DFT results

Task: estimate the HSE06-D3(BJ)//r²SCAN+rVV10 result for the reaction Zr* + 4 F* + 3 H2(g) → Zr vacancy + ZrH3F(g) + 3 HF(g) at a top Zr atom (originally bonded to 6 F) on β-ZrF4(100) (1.54 nm² cell) (remark: r2SCAN+rVV10 missed its lab check on which materials etch).
Answer: overall energy of reaction per atom etched 9.65 eV

Q: What does r²SCAN+rVV10 give for the reaction SiH2Cl2(g) → SiH2Cl* + Cl* (dissociative adsorption) at two neighbouring atoms of a step's edge (bare Si and bare Si) on H-covered Si(001)-(2×1) with unrebonded SB step edges, apart from the reacting sites (4.73 nm² surface cell) (remark: not checked against measurements)?
A: The adsorption energy of the reactant before it reacts (negative values mean binding) is -0.35 eV and the reaction energy ΔE, separated reactants → product is -2.29 eV.

Q: What does CCSD(T)//PBE0-D3(BJ) give for the gas-phase reaction Mg(acac)2(CO) → Mg(acac)2 + CO (acac: acetylacetonato) (remark: not checked against measurements; a ligand is only loosely held)?
A: The bond dissociation enthalpy at 298 K is 8.8 kJ mol⁻¹.

Task: estimate the ωB97X-D3(BJ) result for gaseous Ir(PF3)2⁺ (singlet, cation of: bis(trifluorophosphine)iridium).
Answer: Hirshfeld charge q(Ir) 0.26 e and Hirshfeld charge on each trifluorophosphine ligand 0.37 e

Q: What does HSE06 + one-dimensional multiphonon theory give for vanadium at the Ga position in ZnGaInO$_{4}$ (P2/m, #10) (cation-ordered structure, total magnetic moment 0 μB for q = +2 and 1 μB for q = +1) (remark: other routes probably dominate; such values missed their lab check badly, and real capture can be far faster)?
A: The direct non-radiative multiphonon capture cross-section for electrons at 300 K, defect initially in charge state +2 is 2.1e-18 cm², the direct non-radiative multiphonon capture cross-section for electrons at 150 K, defect initially in charge state +2 is 4.1e-18 cm², the direct non-radiative multiphonon capture cross-section for electrons at 450 K, defect initially in charge state +2 is 1.4e-18 cm², the electron trapping coefficient at 300 K via direct multiphonon emission, trap charge state +2 prior to capture is 5e-11 cm³/s and the local Arrhenius activation energy of the electron-capture cross-section σ$_{n}$ at about 300 K, trap charge +2 before capture is -0.03 eV.

Q: What does r²SCAN give for a Zn atom (neighbours O at 2.05, 2.06, 2.07, 2.10 and 2.31 Å; nearest metal Zn at 2.82 Å) in amorphous phase of In-Ga-Zn-O with 1:1:2 cation stoichiometry (pristine structure from quench run 5) (remark: not checked against measurements; a learned potential made the glass)?
A: The Zn 1s binding energy shift in the initial-state approximation, relative to the Zn mean in the pristine film is 0.36 eV.

Q: What does PBE0-D3(BJ)//ωB97X-D3(BJ) give for gaseous Ir(Me-amd)2 (name: bis(N,N'-dimethylacetamidinato)iridium) (remark: not checked against measurements; a ground state's spin is unsure)?
A: The adiabatic ionization energy (AIE) is 5.78 eV.

Q: What does r²SCAN give for the As-vacancy pair (As$_{Si}$–V$_{O}$) in low quartz (SiO$_{2}$) (spin-polarized, total moment 0 μB at charge state +1 and 1 μB at charge state 0, not the lowest-energy structure but a metastable one at charge state 0) (remark: one vibration describes it poorly; from an extrapolated curve; such values missed their lab check)?
A: The Huang–Rhys factor S for relaxation in charge state 0 from the geometry of charge state +1 is 160.

Task: estimate the r²SCAN+rVV10 result for rock-salt MgO with 1 Be for Mg in 16 formula units ((001) film at -2% biaxial strain, space group Cm, pseudocubic axes a ≤ b) (remark: this method missed its lab check; r2SCAN+rVV10 missed a lab check of how strain shifts anatase's soft mode).
Answer: soft-mode frequency (E ∥ a) 418 cm⁻¹, soft TO mode frequency for E ∥ b 418 cm⁻¹, frequency of the soft mode polarized along c 354 cm⁻¹, soft-mode fraction of the ionic dielectric tensor component ε$_{ion}$,aa 0.14, soft-mode fraction of the ionic dielectric constant along b 0.14 and soft-mode fraction of the ionic dielectric constant along c 0.39

Q: What does PBE0-D3(BJ)/SMD//B3LYP-D4 give for SiH$_{3}$F + H$_{2}$O → HF + SiH$_{3}$(OH) (in water) (1 M undissociated species in pure water, implicit solvent only) (remark: checked against only a few measurements; the continuum hydrates HF too weakly)?
A: The reaction free energy at 25 °C is 30.3 kJ mol⁻¹.

Task: estimate the r²SCAN+rVV10 result for a free-standing (111) slab of polar orthorhombic (Pca21) ZrO$_{2}$ with 5 cation layers (polar axis: c, surface substitution: one O by 2 Cl, substitutions per face: 1, cell area: 46 Å²) (remark: not checked against measurements; it may have no barrier to the lower form; only metastable).
Answer: cation layer 1 effective coordination number (layers numbered from the +P face) 5.7, cation layer 2 effective coordination number (layers numbered from the +P face) 6.4, cation layer 3 effective coordination number (layers numbered from the +P face) 6.4, cation layer 4 effective coordination number (layers numbered from the +P face) 6.2 and cation layer 5 effective coordination number (layers numbered from the +P face) 5.8

Q: What does transition-state theory on optB88-vdW//r²SCAN+rVV10 give for the reaction MoO2Cl2 → MoO2Cl* + Cl* at a full inhibitor layer of trichloro(propyl)silane (bound by Si(nPr)Cl3 → SiC3H7* + 3 Cl*; 2.0 per nm²) on clean (110) facet of Mo (1.54 nm² surface unit cell, gas-phase pressure of 10 Pa) (remark: not checked against measurements; from a constrained structure, not a true saddle; the inhibitors move aside, over an unknown barrier; the product can fall back, so it assumes a further step that takes 1 s; the top may be a constrained point on the way into the layer; with estimated vibrations)?
A: The log10 of the net rate per site in s⁻¹ at 250 °C, ignoring competing reactions is -3.4, the log10 of the net rate per site in s⁻¹ at 400 °C, ignoring competing reactions is -5.8 and the log10 of the net rate per site in s⁻¹ at 550 °C, ignoring competing reactions is -7.3.

Task: estimate the optB86b-vdW on r²SCAN geometries result for a neutral Ta vacancy in Ta4N3 (I4/mmm) (an ordered alloy, rich limits set by the pure elements or spontaneous vacancies, ignoring other compounds) (remark: not checked against measurements).
Answer: E$_{f}$ (Ta-rich) 0.79 eV and E$_{f}$ (N-rich) 0.00 eV

Q: What does HSE06 band edges on the r²SCAN+rVV10 line-up give for the short-circuited VN(111)/wz-AlN(0001)/VN(111) heterostructure with each electrode terminated by its N plane (film: 8 cation layers, single domain, electrodes: cubic (B1) VN strained to film, interfaces: abrupt) (remark: this method missed its lab check; the electrode is strained by up to 5.6%; an electrode reconstructed)?
A: The electron Schottky barrier height with polarization pointing away from the interface is 3.67 eV, the n-type Schottky barrier with polarisation pointing towards the interface is 4.20 eV, the Schottky barrier for holes Φ$_{Bp}$ (P away from the contact) is 2.02 eV and the p-type Schottky barrier with polarisation pointing towards the interface is 1.49 eV.

Q: What does r²SCAN give for wurtzite-type Al$_{0.67}$Sc$_{0.33}$N with zinc substituted on 8.33% and titanium on 8.33% of the cation sites (stress-free, Al$_{24}$Sc$_{16}$Ti$_{4}$Zn$_{4}$N$_{48}$ SQS supercell, one configuration, monodomain) (remark: the same calculation in r2SCAN+rVV10 missed its lab check; functionals disagree widely)?
A: The effective thin-film piezoelectric constant d33,f, clamped in plane, along c is 16.49 pm/V.

Q: What does PBEsol + a Boltzmann-Landauer line model give for a polycrystalline hcp Ru interconnect line with a 0.5 nm nonconducting liner (trench depth = 2 × width, 295 K, diffuse wall scattering, grains as long as the line is wide) (remark: not checked against measurements; some of the line model's inputs missed their lab checks; the grain boundaries' resistance may not be converged)?
A: The R$_{line}$ per unit length at trench CD = 8 nm is 1960 Ω/μm, the R$_{line}$ per unit length at trench CD = 10 nm is 1020 Ω/μm, the R$_{line}$ per unit length at trench CD = 15 nm is 330 Ω/μm, the R$_{line}$ per unit length at trench CD = 20 nm is 154 Ω/μm and the R$_{line}$ per unit length at trench CD = 50 nm is 16.7 Ω/μm.

Q: What does r²SCAN give for a Zn atom (bonded to 4 O; 3.34 Å from the defect) at an O vacancy (charge 0; the missing O was bonded to 3 In and 1 Ga; nearest metals In at 1.4 Å, Ga at 2.1 Å, In at 2.3 Å, In at 2.6 Å and Zn at 3.3 Å) in amorphous phase of In-Ga-Zn-O with 3:2:1 cation stoichiometry (remark: not checked against measurements; a learned potential made the glass; it may ionize in a larger cell; with the core hole its sign may differ)?
A: The Zn 1s binding energy shift in the initial-state approximation, relative to the Zn mean in the pristine film is 0.62 eV and the initial-state ΔBE(Zn 1s) vs. the same atom without the defect is 0.11 eV.

Q: What does ωB97X-D3(BJ) give for the silyl-transfer reaction ZnCl$_{2}$ + SiHCl$_{3}$ → Zn(SiCl$_{3}$)Cl + HCl in the gas phase?
A: The reacting Zn-Cl bond length in reactant 1 is 2.08 Å, the MBO(Zn–Cl) for the reacting bond in the first reactant is 1.10, the Zn partial charge in the first reactant (Hirshfeld scheme) is 0.56 e, the d(H–Si) of the reacting bond in the second reactant is 1.47 Å and the MBO(H–Si) for the reacting bond in the second reactant is 0.94.

Task: estimate the transition-state theory on r²SCAN+rVV10 result for the reaction O-[C4H12NSi]* + Hf(NMe2)4 → O-Hf(NMe2)3* + [C4H12NSi]NMe2 (Hf(NMe2)4 = tetrakis(dimethylamido)hafnium) at a full inhibitor layer of bis(dimethylamino)dimethylsilane (bound by SiMe2(NMe2)2 + H* → SiC4H12N* + C2H7N; 1.8 per nm²), less one molecule per cell, on amorphous Al$_{2}$O$_{3}$ surface bearing 7.2 OH groups per nm² (1.11 nm² surface unit cell, gas-phase pressure of 10 Pa) (remark: not checked against measurements; crowded by its periodic images; from a constrained structure, not a true saddle; one patch of a glass that a learned potential made; the slab has a lower form; with estimated vibrations).
Answer: log10 of the prefactor of the reaction from the adsorbed state in s⁻¹ at 250 °C 13.1 and log10 of the surface reaction rate constant relative to the adsorbed state, k in s⁻¹, T = 250 °C -1.8

Task: estimate the r²SCAN-D4/SMD//B3LYP-D4 result for the aqueous-phase reaction of NH$_{2}$O⁻ with SiH(SiH$_{3}$)$_{2}$-SiH$_{3}$ (Si cluster model) that breaks the Si-Si bond (1 M etchant, 3 more waters treated explicitly, associative channel) (remark: this method missed its lab check).
Answer: ΔG$_{RC}$ relative to isolated reactants (T = 25 °C) 25.7 kJ mol⁻¹, G(TS1) − G(separated reactants) for Si–O formation at 25 °C 29.4 kJ mol⁻¹, Gibbs free energy at 25 °C of adduct intermediate Int1 referenced to the infinitely separated reactants 13.3 kJ mol⁻¹, relative Gibbs energy ΔG of INT2 (bond cleaved, incoming group bound to the central atom, 25 °C, separated reactants as zero) 63.5 kJ mol⁻¹, relative Gibbs energy of TS3 at 25 °C (Si-O bond formation and H transfer, separated reactants = 0) 71.7 kJ mol⁻¹ and ΔG$_{PC}$ relative to isolated reactants (T = 25 °C) -39.7 kJ mol⁻¹

Task: estimate the HSE06-D3(BJ)//r²SCAN+rVV10 result for the reaction O-H* + Ti(NMe2)4 → O-Ti(NMe2)3* + HNMe2 (first ligand exchange) on hydroxylated anatase TiO2(001), with 4.7 terminal OH per nm² (1.28 nm² cell) (remark: not checked against measurements).
Answer: E(separated products) − E(separated reactants) -1.46 eV, reaction energy for the lowest-energy site found, between separated reactants and separated products -1.77 eV, reaction energy ΔE, separated reactants → adsorbed products (before desorption) -2.00 eV and desorption energy of the gaseous product 0.54 eV

Q: What does transition-state theory on r²SCAN+rVV10 (no better than guessing on published processes) give for the initial uptake of tricarbonyl(2,3-dimethylbutadiene)ruthenium after the inhibitor trimethoxy(propyl)silane (100 Pa; a full layer wherever it stays) on bare Ru(0001) versus methylated amorphous SiO$_{2}$ (SiOCH model) with 2.8 Si-CH$_{3}$ per nm² and 1.4 OH per nm² (p$_{precursor}$ = 10 Pa) (remark: this method missed its lab check on sticking probabilities; first steps on ideal surfaces, not a film's selectivity; one patch of a glass that a learned potential made; the limits are for a further step that takes 1 s or no time; the slab may have a lower form; this approach missed its lab check on selectivity; uptake on Ru(0001) may be too high; uptake on SiOCH may be too low)?
A: The lower bound on log10 of the ratio of uptake rates, Ru(0001) to SiOCH, at 250 °C is -3.9, the lower bound on log10 of the ratio of uptake rates, Ru(0001) to SiOCH, at 350 °C is -3.3, the maximum log10 ratio of uptake rates, Ru(0001) over SiOCH, at 250 °C (upper bound) is -2.2 and the maximum log10 ratio of uptake rates, Ru(0001) over SiOCH, at 350 °C (upper bound) is -0.6.

Task: estimate the r²SCAN with spin–orbit coupling + a Boltzmann size-effect model result for Heusler Cu2HfAl (Fm-3m) (averaged over orientations, single crystal with fully diffuse surfaces) (remark: not checked against measurements; its bulk resistivity comes from a calculation that missed its lab check).
Answer: ρ$_{film}$ (5 nm, 295 K) 24.7 μΩ·cm, ρ$_{film}$ (10 nm, 295 K) 18.8 μΩ·cm, ρ$_{film}$ (20 nm, 295 K) 15.8 μΩ·cm and ρ$_{film}$ (50 nm, 295 K) 14.1 μΩ·cm

Task: estimate the PBEsol result for the hop of a single Sn impurity into an adjacent Al vacancy in Al (Fm-3m, #225) (hop length 2.83 Å, hop vector (0, 0.5, 0.5) in units of the lattice vectors a, b, c) (remark: not checked against measurements).
Answer: energy barrier E$_{b}$ 0.32 eV